## Mg3Al4C4S (P6_3/mmc), gap: HSE06, wavelength: 633, thickness: 500
r²SCAN with independent particles and HSE06's gap, at 633 nm results
refractive index at 633 nm, if that lies below the direct gap: 2.66
birefringence at 633 nm, if that lies below the direct gap: 0.162